DFT results

Compound, Space group, Case, Method, Remark, Result, experiment
Ir4Ni5, I4/mmm, "(110) surface, 5.5 Å film", DFT (PBEsol), -, work function 5.27 eV, -
tetragonal Ni2ZrSi2, I4/mmm, "Ga_Si, 25% Ga doping", DFT-LDA, -, density of states within about 0.4 eV of the Fermi level 0.679 states/eV per atom, -
YPd6Zn5, Cmmm, -, r2SCAN meta-GGA, -, calculated band gap 0.00 eV, -
hexagonal Sc5Ge3, P63/mcm, "Lu_Sc (8-fold site), 1-in-20 replacement", DFT (PBEsol), -, density of states within about 0.4 eV of the Fermi level 0.658 states/eV per atom, -
tetragonal Al4Cu4NiCoPt2Ta4, I-42m, -, DFT (PBEsol), -, density of states within about 0.4 eV of the Fermi level 0.426 states/eV per atom; energy of mixing from Ta2PtNiCu2Al2 and Ta2PtCoCu2Al2 in the P-4m2 structure -0.314 meV/atom, -
monoclinic HgCd3MgTe5, Cm, "(010) facet, film 6.9 angstroms in thickness", r2SCAN meta-GGA, -, ionization potential 5.50 eV, -
orthorhombic Bi8In7Hf, Imm2, pair in the middle configuration, r2SCAN meta-GGA, -, density of states within about 0.4 eV of the Fermi level 0.386 states/eV per atom, -
Hf3ZrMo4Si4, Pm, -, r2SCAN meta-GGA, -, formation energy -0.75 eV per atom, -
orthorhombic InZn2La, Pmma, -, DFT-LDA, -, density of states within about 0.2 eV of the Fermi level 0.407 states/eV per atom, -
hexagonal Ni3CaSi2, P6/mmm, "Zn_Si, 1-in-12 replacement", DFT (PBEsol), -, density of states within about 0.4 eV of the Fermi level 0.543 states/eV per atom, -
ZnGeO3, Pnma, "Si substituting for Zn, 1 in 8", r2SCAN meta-GGA, -, lattice constant a 5.152 Å; lattice constant b 7.374 Å; lattice constant c 5.008 Å; mean distance from the doped site to its 4 nearest neighbours 1.951 Å; change in volume per atom 2.668 %, -
triclinic NiLiSO4F, P-1, "neutral O_i, 32-atom cell, μi = μi(pure element)", r2SCAN+rVV10, -, formation energy 2.48 eV, -
orthorhombic CuBSe2, Pna21, "(010) facet, film 3.7 angstroms in thickness", HSE06 hybrid DFT, -, calculated band gap 2.18 eV, -
trigonal Al2La3Mg, P-3m1, "Zr_La (next to 4 Al and 4 Mg), 1-in-18 replacement", PET-MAD-S 1.6 (machine-learned potential), -, substitution energy 0.19 eV, -
orthorhombic BiCu3Se4, Pmn21, -, SOGGA, -, density of states within about 0.4 eV of the Fermi level 0.628 states/eV per atom, -
tetragonal PtFr2H2, I4/mmm, "Rh_Pt, 1-in-5 replacement", r2SCAN+rVV10, -, net spin moment of the cell 1 μB; largest spin moment on one atom 0.319 μB, -
trigonal HgScRbBr6, P312, "(11-20) facet, film 10.6 angstroms in thickness", r2SCAN+D3(BJ), -, electron affinity 4.68 eV, -
monoclinic Al2Pd5, C2/c, "Ag_Pd (12-fold site), 1-in-20 replacement", DFT (PBEsol), -, substitution energy 0.66 eV, -
orthorhombic Ga2Na2GeSe6, Fdd2, "Al_Ge, 1-in-4 replacement", DFT-LDA, "doubtful: the moment doesn't fit the electron count, so bands are partly filled on this k-mesh", net spin moment of the cell 0.679 μB; largest spin moment on one atom 0.059 μB, -
Cd4Se3Te, Pc, "S substituting for Se (site 1 of 3), 1 in 12", PET-OMat-S (machine-learned potential), -, substitution energy 0.02 eV, -
rhombohedral Zn3Hg2Se4Te, R3m, "(010) facet, film 4.2 angstroms in thickness", HSE03, -, calculated smallest direct gap 2.314 eV, -
monoclinic GaIn6, C2/m, "Si_In (next to 2 Ga and 10 In), 1-in-24 replacement", OFR2, doubtful, density of states within about 0.4 eV of the Fermi level 0.419 states/eV per atom, -
triclinic VBiMnO5, P1, -, HSE06 hybrid DFT, -, lattice constant a 5.396 Å; lattice constant b 6.952 Å; lattice constant c 7.039 Å, -
tetragonal zinc tin antimonide, I-42d, -, r2SCAN0, doubtful: the result may owe much to the strain of another method's geometry, calculated widest gap near the Fermi level 0.409 eV; calculated gap between filled and empty levels 0.409 eV, "band gap = 0.4 eV (chalcopyrite, 298 K)"
tetragonal FeSr2O3Cl, P4/nmm, "N_O (next to 1 Fe), 16.7% N doping", DFT (PBEsol), -, density of states within about 0.4 eV of the Fermi level 0.376 states/eV per atom; spin polarisation near the Fermi level -48.77 %; net spin moment of the cell 7.569 μB; largest spin moment on one atom 3.480 μB, -
tetragonal Au8Pt, I4/mmm, "(001) facet, film 8.1 angstroms in thickness", DFT (PBEsol), -, work function 5.24 eV, -
tetragonal TaHfGe, P4/nmm, -, optB88-vdW, doubtful: it includes the strain energy of another functional's geometry, formation energy -0.48 eV per atom, -
hexagonal Ru3Nb, P63/mmc, "(0001) facet, film 8.7 angstroms in thickness", HSEsol, -, calculated band gap 0.00 eV, "bulk Ru3Nb (phase not stated): band gap = 0 eV (a metal, no gap)"
monoclinic Hf2Y2N3, C2/m, -, r2SCAN meta-GGA, -, shortest distance between two atoms 2.185 Å, -
trigonal Ga4NP2Sb, P3m1, "neutral V_Ga (next to 3 P), 32 atoms per supercell", HSE06 hybrid DFT, -, density of states within about 0.4 eV of the Fermi level 0.113 states/eV per atom, -
orthorhombic AlPt2, Pnma, "Ga_Pt (site 1 of 2), 1-in-16 replacement", r2SCAN meta-GGA, -, lattice constant a 5.368 Å; lattice constant b 4.074 Å; lattice constant c 8.029 Å; mean distance from the doped site to its 13 nearest neighbours 2.814 Å; change in volume per atom 0.288 %, -
FePd4Co3Pt, Cm, -, DFT (PBEsol), -, volume 13.1 Å³ per atom, -